[LAK + Landauer transport] Σ7 (321) symmetric tilt boundary about [-111] in CsCl-type NiAl with copper in place of aluminum, 3.26 solute atoms per nm² (remark: the same calculation in r2SCAN missed its lab check on pure metals' clean boundaries; may not be converged): additional specific resistance due to the solute = 0.095 fΩ m², ASR (area-specific resistance) = 0.885 fΩ m², average probability of electron reflection = 48.0 %, Landauer G/A = 0.5422 ×10¹⁵ S/m²
[r²SCAN + Landauer transport] S at the Σ = 5 (310)[001] symmetric tilt grain boundary in bcc W, interstitial, 6.3 solute atoms per nm² (remark: this method missed its lab check on pure metals' clean boundaries; the solute changed the boundary's structure; may not be converged): additional specific resistance due to the solute = 1.21 fΩ m², ASR (area-specific resistance) = 2.35 fΩ m², average probability of electron reflection = 67.1 %, Landauer G/A = 0.2860 ×10¹⁵ S/m²